orthorhombic Ag2BrCl [Cmmm, orthorhombic] by LDA (remark: doubtful: it includes the strain energy of another functional's geometry) → energy of mixing from AgCl and AgBr in the P42/mnm structure 0.215 meV/atom